Simulation summary

junction between In$_{0.5}$Al$_{0.3125}$Ga$_{0.1875}$As and GaAs$_{1-x}$Sb$_{x}$ (x = 0.125) grown on InP(001)
functional: HSE06 + spin-orbit coupling
electron barrier from the first layer into the second: -0.101 eV
hole barrier from the first layer into the second: -0.444 eV
calculated first layer's gap: 1.11 eV
calculated second layer's gap: 0.569 eV

Im-3m Fe(110) on P-3m1 CaO2H2(0001), fit 2
functional: r²SCAN+rVV10 with HSE06 band edges
remark: this method failed a lab check: a barrier's change between two metals on one substrate
electron barrier: 2.66 eV
hole barrier: 3.48 eV

In(101) coating on KTaO$_{3}$(110)
functional: r²SCAN+rVV10
remark: this method failed a lab check: a work of adhesion's change between two substrates
work of separation: 0.510 J/m²
work of adhesion (at most twice the metal's surface energy): 0.509 J/m²
contact angle: 90.8 degrees

Ni(001) coating on ThO$_{2}$(111)
functional: r²SCAN+rVV10 with HSE06 band edges
electron barrier: 2.56 eV

orthorhombic YB$_{3}$ [#26]
functional: r2SCAN
mass that the first step takes up as Mg: 60.1 %

Sr(0001) (P6$_{3}$/mmc) grown on MgO(100) (Fm$\bar{3}$m)
functional: r²SCAN+rVV10
remark: this method failed a lab check: work of separation
work of separation: 0.323 J/m²

KMgF$_{3}$(100) (Pm$\bar{3}$m) grown on La$_{2}$TiO$_{5}$(100) (Pnma), coincidence cell 2
functional: r²SCAN+rVV10
work of separation: 1.22 J/m²
shortest distance across: 1.98 Å
interface dipole: -0.163 eV

KMgF$_{3}$(100) (Pm$\bar{3}$m)/CaHI(001) (P4/nmm)
functional: r²SCAN+rVV10 with HSE06 band edges
valence offset (film less substrate): -2.37 eV
conduction offset (film less substrate): 3.51 eV